First-principles data

crystal & space group & theory & mean electron effective mass [m_e] \\
\hline
C₁₂H₁₁N₃OS & P1̄ & r²SCAN+rVV10 & 2.30 \\